Simulation summary

Within r²SCAN, Co_Pd in Ni7Pd2La3 (C2/m) (substituted fraction x = 1/6) is found to have a length of lattice vector a of 8.822 Å, a b lattice parameter of 5.092 Å, a c-axis length of 8.965 Å, a ⟨d⟩ from the doped site to its 12 NNs of 2.746 Å and a lattice volume change on a per-atom basis of -0.500 %. Within r²SCAN, In_Sn in SnRh6Sb (Fm-3m) (substituted fraction x = 1/4) is found to have a length of lattice vector a of 7.850 Å, a ⟨d⟩ from the doped site to its 12 NNs of 2.786 Å and a lattice volume change on a per-atom basis of -0.011 %. A (110) film of YScPd2 (about 7 Å thick) was studied in GGA-PBEsol, where its length of lattice vector a equals 4.708 Å, its b lattice parameter equals 6.867 Å, its mean distance to the closest neighbouring atom equals 2.776 Å and its geometric thickness (center to center of the outermost atoms) equals 4.980 Å. Within GGA-PBEsol, a (010) film of La5RuSn2 (about 12 Å thick (on the ordered crystal's own axes)) is found to have a length of lattice vector a of 4.763 Å, a b lattice parameter of 8.132 Å, a mean distance to the closest neighbouring atom of 2.948 Å and a geometric thickness (center to center of the outermost atoms) of 10.97 Å. Within GGA-PBEsol, TaTlF6 (R-3) is found to have a length of lattice vector a of 6.161 Å and a c-axis length of 16.66 Å. Cd substituting for Al in Co2NiAl (P4/mmm) (1 in 8) was studied in GGA-PBEsol, where its length of lattice vector a equals 3.466 Å, its c-axis length equals 3.720 Å, its ⟨d⟩ from the doped site to its 12 NNs equals 2.574 Å and its lattice volume change on a per-atom basis equals 1.799 %. Sb_Hf in HfV2MgO6 (R3) (substituted fraction x = 1/4) was studied in r²SCAN, where its length of lattice vector a equals 5.163 Å, its c-axis length equals 13.94 Å, its ⟨d⟩ from the doped site to its 6 NNs equals 2.014 Å and its lattice volume change on a per-atom basis equals 0.293 %. Within HSE, As_P (8-fold site) in K2P3 (Fmmm) (doped with 3.33% arsenic) is found to have a length of lattice vector a of 8.668 Å, a b lattice parameter of 9.411 Å, a c-axis length of 14.40 Å, a ⟨d⟩ from the doped site to its 2 NNs of 2.278 Å and a lattice volume change on a per-atom basis of 0.404 %. SnAg4Ba2Ge3 (P-4m2) was studied in r²SCAN, where its length of lattice vector a equals 4.624 Å and its c-axis length equals 11.25 Å. Within GGA-PBEsol, Zr_Gd (3-fold site) in Gd3CI3 (P21/m) (substituted fraction x = 1/12) is found to have a length of lattice vector a of 8.528 Å, a b lattice parameter of 3.858 Å, a c-axis length of 11.61 Å, a ⟨d⟩ from the doped site to its 3 NNs of 2.385 Å and a lattice volume change on a per-atom basis of -1.247 %. In_Ni in L12 FeNi3 (Pm-3m) (doped with 8.33% indium) was studied in GGA-PBEsol, where its length of lattice vector a equals 3.552 Å, its ⟨d⟩ from the doped site to its 12 NNs equals 2.590 Å and its lattice volume change on a per-atom basis equals 5.638 %. S_B in dinickel boride (Ni2B) (I4/mcm) (substituted fraction x = 1/8) was studied in r²SCAN, where its length of lattice vector a equals 4.968 Å, its c-axis length equals 4.306 Å, its ⟨d⟩ from the doped site to its 10 NNs equals 2.240 Å and its lattice volume change on a per-atom basis equals 3.880 %. Fe_Li in lithium oxide (Li2O) (Fm-3m) (substituted fraction x = 1/32) was studied in r²SCAN, where its length of lattice vector a equals 4.601 Å, its ⟨d⟩ from the doped site to its 4 NNs equals 2.100 Å and its lattice volume change on a per-atom basis equals 1.845 %. Within r²SCAN+D3(BJ), Ta2CSb2 (R-3m) is found to have a length of lattice vector a of 3.231 Å and a c-axis length of 32.18 Å. Pt3SSe3Te2 (Cm) was studied in GGA-PBEsol, where its length of lattice vector a equals 19.86 Å, its b lattice parameter equals 3.826 Å, its c-axis length equals 4.974 Å, its ρ equals 9.752 g/cc, its mean distance to the closest neighbouring atom equals 2.516 Å and its interaxial angle β in the conventional cell equals 90.73 degrees. Within r²SCAN, P substituting for As in B3As2Sb (I-4m2) (1 in 10) is found to have a length of lattice vector a of 3.481 Å, a c-axis length of 14.83 Å, a ⟨d⟩ from the doped site to its 4 NNs of 2.009 Å and a lattice volume change on a per-atom basis of -1.067 %. Au substituting for Pt (site 4 of 4) in VPt9Pd2 (P4/mmm) (1 in 36) was studied in r²SCAN, where its length of lattice vector a equals 3.912 Å, its c-axis length equals 11.80 Å, its ⟨d⟩ from the doped site to its 12 NNs equals 2.790 Å and its lattice volume change on a per-atom basis equals 0.579 %. ZnRh3Nb2 (P4/mmm) was studied in r²SCAN, where its length of lattice vector a equals 2.902 Å, its c-axis length equals 10.62 Å, its ρ equals 10.40 g/cc, its mean distance to the closest neighbouring atom equals 2.680 Å and its minimum atomic pair distance r_min equals 2.610 Å. Within r²SCAN, AlGa7As7Sb (R3m) is found to have a length of lattice vector a of 4.051 Å and a c-axis length of 79.38 Å. Cr_Fe (next to 4 Fe, 2 Pd and 6 Pt) in PdPt4Fe5 (P2/m) (substituted fraction x = 1/20) was studied in r²SCAN, where its length of lattice vector a equals 4.608 Å, its b lattice parameter equals 2.747 Å, its c-axis length equals 11.07 Å, its ⟨d⟩ from the doped site to its 12 NNs equals 2.719 Å and its lattice volume change on a per-atom basis equals 0.422 %. Within GGA-PBEsol, Pb_V in spinel VMg2O4 (substituted fraction x = 1/4) is found to have a length of lattice vector a of 8.499 Å, a ⟨d⟩ from the doped site to its 4 NNs of 2.172 Å and a lattice volume change on a per-atom basis of 6.293 %. Zn2PdMg5 (Fmmm) was studied in GGA-PBEsol (remark: doubtful: the k-mesh, or the interpolation on it, may be too coarse), where its length of lattice vector a equals 9.735 Å, its b lattice parameter equals 9.809 Å and its c-axis length equals 12.38 Å. Within r²SCAN, BiSc4Se2 (P21/m) is found to have a length of lattice vector a of 3.934 Å, a b lattice parameter of 12.75 Å and a c-axis length of 6.640 Å. Within r²SCAN+D3(BJ), Te substituting for Se (site 2 of 3) in HfSe3 (P21/m) (1 in 24) is found to have a length of lattice vector a of 5.406 Å, a b lattice parameter of 3.734 Å, a c-axis length of 9.521 Å, an average distance from the dopant site to its nearest neighbor of 2.549 Å and a lattice volume change on a per-atom basis of 1.051 %. Al substituting for Cd in Cu2CdGeSe4 (Pc) (1 in 4) was studied in r²SCAN, where its length of lattice vector a equals 6.609 Å, its b lattice parameter equals 6.941 Å, its c-axis length equals 10.38 Å, its ⟨d⟩ from the doped site to its 4 NNs equals 2.439 Å and its lattice volume change on a per-atom basis equals -0.587 %. Within r²SCAN, Ga5HfMg2 (P-1) is found to have a length of lattice vector a of 4.008 Å, a b lattice parameter of 4.008 Å and a c-axis length of 9.067 Å. Cu_Be in Be2Cl3I (Cm) (substituted fraction x = 1/12) was studied in r²SCAN+D3(BJ), where its length of lattice vector a equals 11.90 Å, its b lattice parameter equals 5.452 Å, its c-axis length equals 5.415 Å, its ⟨d⟩ from the doped site to its 3 NNs equals 2.251 Å and its lattice volume change on a per-atom basis equals 1.248 %. Within GGA-PBEsol, Au_Cu in CuCo7 (Fm-3m) (substituted fraction x = 1/4) is found to have a length of lattice vector a of 6.997 Å, a ⟨d⟩ from the doped site to its 12 NNs of 2.533 Å and a lattice volume change on a per-atom basis of 1.809 %. VSn (P6/mmm) was studied in r²SCAN, where its length of lattice vector a equals 5.436 Å, its c-axis length equals 4.621 Å, its ρ equals 7.146 g/cc, its mean distance to the closest neighbouring atom equals 2.743 Å and its minimum atomic pair distance r_min equals 2.718 Å. Se substituting for Nb in 2H-NbS2 (P63/mmc) (1 in 8) was studied in r²SCAN+D3(BJ), where its length of lattice vector a equals 3.367 Å, its c-axis length equals 11.94 Å, its ⟨d⟩ from the doped site to its 6 NNs equals 2.534 Å and its lattice volume change on a per-atom basis equals 2.241 %. Within r²SCAN, Pb_Al (site 1 of 2) in Al3ZnNi4 (P4/mmm) (substituted fraction x = 1/12) is found to have a length of lattice vector a of 2.893 Å, a c-axis length of 11.50 Å, a ⟨d⟩ from the doped site to its 8 NNs of 2.629 Å and a lattice volume change on a per-atom basis of 2.873 %. Within r²SCAN, Co substituting for Cu in FeCu2Al4 (I4/mmm) (25% Co) is found to have a length of lattice vector a of 4.072 Å, a c-axis length of 11.66 Å, a ⟨d⟩ from the doped site to its 13 NNs of 2.658 Å and a lattice volume change on a per-atom basis of 0.759 %.